Calculated properties

Zr6NbAu (space group I4/mmm, no. 139) | r2SCAN | avg. Bader charge (Zr) 0.41 e | avg. Bader charge (Nb) -0.59 e | avg. Bader charge (Au) -1.89 e
Ba11Os4O24 (space group I41/a, no. 88) | r2SCAN | avg. Bader charge (Ba) 1.60 e | avg. Bader charge (Os) 2.63 e | avg. Bader charge (O) -1.17 e
CsCuWS4 (space group P21/m, no. 11) | r2SCAN+rVV10 | avg. Bader charge (Cs) 0.84 e | avg. Bader charge (Cu) 0.52 e | avg. Bader charge (W) 1.75 e | avg. Bader charge (S) -0.78 e
Pd5ZnAl6 (space group P2/m, no. 10) | r2SCAN | avg. Bader charge (Pd) -1.94 e | avg. Bader charge (Zn) -0.64 e | avg. Bader charge (Al) 1.72 e
MgPd2Al2 (space group P-3m1) | r2SCAN | avg. Bader charge (Mg) 1.59 e | avg. Bader charge (Pd) -2.33 e | avg. Bader charge (Al) 1.53 e
In3TeCl7 (space group Cm, no. 8) | r2SCAN+rVV10 | avg. Bader charge (In) 1.54 e | avg. Bader charge (Te) -0.41 e | avg. Bader charge (Cl) -0.60 e
Eu2FeSbO6 (space group C2/m) | r2SCAN+U | avg. Bader charge (Eu) 1.87 e | avg. Bader charge (Fe) 1.53 e | avg. Bader charge (Sb) 3.03 e | avg. Bader charge (O) -1.38 e
YCu3Ga2 (space group P63/mmc) | r2SCAN | avg. Bader charge (Y) 1.70 e | avg. Bader charge (Cu) -0.34 e | avg. Bader charge (Ga) -0.34 e
CaPd4Si12 (space group Im-3, no. 204) | r2SCAN | avg. Bader charge (Ca) 1.44 e | avg. Bader charge (Pd) -1.12 e | avg. Bader charge (Si) 0.25 e
Pd9Al2Bi (space group P4/mmm, no. 123) | r2SCAN | avg. Bader charge (Pd) -0.46 e | avg. Bader charge (Al) 1.72 e | avg. Bader charge (Bi) 0.71 e
NiCu2Zn (space group I-4m2, no. 119) | r2SCAN | avg. Bader charge (Ni) -0.16 e | avg. Bader charge (Cu) -0.05 e | avg. Bader charge (Zn) 0.26 e
AgMnCl3 (space group R-3, no. 148) | r2SCAN+U | avg. Bader charge (Ag) 0.64 e | avg. Bader charge (Mn) 1.46 e | avg. Bader charge (Cl) -0.70 e
Y4N2Te3 (space group Pnna) | r2SCAN+rVV10 | avg. Bader charge (Y) 1.94 e | avg. Bader charge (N) -1.86 e | avg. Bader charge (Te) -1.35 e
Cs2Li2PaTe4 (space group C2/m, no. 12) | r2SCAN+rVV10 | avg. Bader charge (Cs) 0.77 e | avg. Bader charge (Li) 0.87 e | avg. Bader charge (Pa) 1.93 e | avg. Bader charge (Te) -1.30 e
Fr2PtI6 (space group Fm-3m, no. 225) | r2SCAN+rVV10 | avg. Bader charge (Fr) 0.82 e | avg. Bader charge (Pt) 0.16 e | avg. Bader charge (I) -0.30 e
Cs2Li3GaS4 (space group Ibam, no. 72) | r2SCAN | avg. Bader charge (Cs) 0.81 e | avg. Bader charge (Li) 0.88 e | avg. Bader charge (Ga) 1.26 e | avg. Bader charge (S) -1.38 e
Fe7SnN2 (space group P4/mmm, no. 123) | r2SCAN | avg. Bader charge (Fe) 0.45 e | avg. Bader charge (Sn) -0.05 e | avg. Bader charge (N) -1.53 e
BaIrO2 (space group Cmcm, no. 63) | r2SCAN | avg. Bader charge (Ba) 1.56 e | avg. Bader charge (Ir) 0.70 e | avg. Bader charge (O) -1.13 e
La4IrAu (space group P21/m) | r2SCAN | avg. Bader charge (La) 1.01 e | avg. Bader charge (Ir) -2.23 e | avg. Bader charge (Au) -1.82 e
La5Si2C2 (space group Pbam, no. 55) | r2SCAN | avg. Bader charge (La) 1.29 e | avg. Bader charge (Si) -1.92 e | avg. Bader charge (C) -1.30 e
Y2Ti2Fe15 (space group R-3m, no. 166) | r2SCAN | avg. Bader charge (Y) 1.64 e | avg. Bader charge (Ti) 1.10 e | avg. Bader charge (Fe) -0.36 e
MoCoNi3 (space group Cm) | r2SCAN | avg. Bader charge (Mo) 0.72 e | avg. Bader charge (Co) 0.00 e | avg. Bader charge (Ni) -0.24 e
Rh6Zn5Sn (space group Cmmm, no. 65) | r2SCAN | avg. Bader charge (Rh) -0.53 e | avg. Bader charge (Zn) 0.47 e | avg. Bader charge (Sn) 0.83 e
C13H15N5O2S (space group P-1) | r2SCAN+rVV10 | avg. Bader charge (C) 0.45 e | avg. Bader charge (H) 0.14 e | avg. Bader charge (O) -1.20 e | avg. Bader charge (N) -1.10 e | avg. Bader charge (S) 0.06 e